| formula | functional | remark | result |
|---|---|---|---|
| crystalline MoOs on amorphous Al2O3 | DFT-r2SCAN | a learned potential made the glass | work function of the parted electrode 4.678 eV; unrelaxed work of separation 2.347 J/m² |
| IrMo/a-HfSiO4 gate stack | DFT-r2SCAN | a learned potential made the glass | work function of the parted electrode 4.282 eV; unrelaxed work of separation 1.674 J/m² |
| largely disordered Ca3Hf/a-ZrO2 gate stack, with 2 O/nm² at the interface | DFT-r2SCAN | a learned potential made the glass | work function of the parted electrode 2.946 eV; unrelaxed work of separation 4.152 J/m² |
| largely disordered Mg3Nb/a-Al2O3 gate stack, with 4.5 O/nm² at the interface | DFT-r2SCAN | a learned potential made the glass | work function of the parted electrode 3.588 eV |
| largely disordered AgY/a-Al2O3 gate stack | DFT-r2SCAN | a learned potential made the glass | work function of the parted electrode 3.002 eV; unrelaxed work of separation 3.719 J/m² |
| Zn3Sn/a-Al2O3 gate stack | DFT-r2SCAN | a learned potential made the glass | work function of the parted electrode 4.244 eV; unrelaxed work of separation 0.647 J/m² |
| Sn3Y/a-ZrO2 gate stack | DFT-r2SCAN | a learned potential made the glass | work function of the parted electrode 3.298 eV; unrelaxed work of separation 1.449 J/m² |
| largely disordered AlMg/a-HfO2 gate stack | DFT-r2SCAN | a learned potential made the glass | work function of the parted electrode 3.669 eV; unrelaxed work of separation 2.673 J/m² |
| crystalline Cu3Pd on amorphous Al2O3 with 7 O/nm² between them | DFT-r2SCAN | a learned potential made the glass | work function of the parted electrode 5.957 eV; unrelaxed work of separation 2.353 J/m² |
| HfSi/a-HfSiO4 gate stack | DFT-r2SCAN | a learned potential made the glass | work function of the parted electrode 3.593 eV; unrelaxed work of separation 1.649 J/m² |
| HfNi/a-Al2O3 gate stack | DFT-r2SCAN | a learned potential made the glass | work function of the parted electrode 3.627 eV; unrelaxed work of separation 2.932 J/m² |
| crystalline MoC/a-HfSiO4 gate stack, with 4.5 O/nm² at the interface | DFT-r2SCAN | a learned potential made the glass | work function of the parted electrode 5.329 eV |
| crystalline Mo3ZrC4/a-Al2O3 gate stack, with 4.5 O/nm² at the interface | DFT-r2SCAN | a learned potential made the glass | work function of the parted electrode 5.114 eV |
| crystalline Ta3Nb/a-Al2O3 gate stack, with 2 O/nm² at the interface | DFT-r2SCAN | a learned potential made the glass | work function of the parted electrode 4.609 eV; unrelaxed work of separation 2.525 J/m² |
| ZrSi/a-HfO2 gate stack | DFT-r2SCAN | a learned potential made the glass | work function of the parted electrode 3.417 eV; unrelaxed work of separation 2.129 J/m² |
| crystalline Ta3Ag on amorphous ZrO2 | DFT-r2SCAN | a learned potential made the glass | work function of the parted electrode 4.385 eV; unrelaxed work of separation 3.440 J/m² |
| crystalline TaN/a-ZrO2 gate stack, with 7 O/nm² at the interface | DFT-r2SCAN | a learned potential made the glass | work function of the parted electrode 6.487 eV |
| largely disordered HfV/a-ZrO2 gate stack, with 7 O/nm² at the interface | DFT-r2SCAN | a learned potential made the glass | work function of the parted electrode 3.740 eV |
| largely disordered NiTi on amorphous ZrO2 with 2 O/nm² between them | DFT-r2SCAN | a learned potential made the glass | work function of the parted electrode 3.731 eV; unrelaxed work of separation 4.322 J/m² |
| crystalline Hf3ZrN4/a-Al2O3 gate stack, with 7 O/nm² at the interface | DFT-r2SCAN | a learned potential made the glass | work function of the parted electrode 4.804 eV |
| largely disordered CuSr/a-Al2O3 gate stack | DFT-r2SCAN | a learned potential made the glass | work function of the parted electrode 2.615 eV; unrelaxed work of separation 2.714 J/m² |
| crystalline Ni3Al/a-HfO2 gate stack, with 7 O/nm² at the interface | DFT-r2SCAN | a learned potential made the glass | work function of the parted electrode 5.473 eV; unrelaxed work of separation 3.806 J/m² |
| crystalline Hf3AlN4/a-HfSiO4 gate stack, with 2 O/nm² at the interface | DFT-r2SCAN | a learned potential made the glass | work function of the parted electrode 4.311 eV; unrelaxed work of separation 3.351 J/m² |
| crystalline Ni3Ta/a-HfO2 gate stack | DFT-r2SCAN | a learned potential made the glass | work function of the parted electrode 4.278 eV; unrelaxed work of separation 3.334 J/m² |